DFT results

Within r2SCAN with HSE06 band edges, interstitial H in MgO [Fm-3m] (in the growth that favours it most, with chemical potentials relative to the elements of -0.71 eV for H) (remark: not checked against measurements) is found to have a charge-state +1 formation energy (E_F at the VB maximum) of -0.66 eV, a charge-state 0 formation energy (E_F at the VB maximum) of 4.63 eV, a charge-state -1 formation energy (E_F at the VB maximum) of 8.98 eV and a defect formation energy with E_F halfway between the VBM and CBM of 2.60 eV.

Within r2SCAN with HSE06 band edges, a H interstitial defect in cubic C [Fd-3m] (in the growth that favours it most, with chemical potentials relative to the elements of -0.71 eV for H) (remark: not checked against measurements) is found to have a charge-state +1 formation energy (E_F at the VB maximum) of 4.14 eV, a charge-state 0 formation energy (E_F at the VB maximum) of 5.66 eV, a charge-state -1 formation energy (E_F at the VB maximum) of 9.60 eV and a defect formation energy with E_F halfway between the VBM and CBM of 5.66 eV.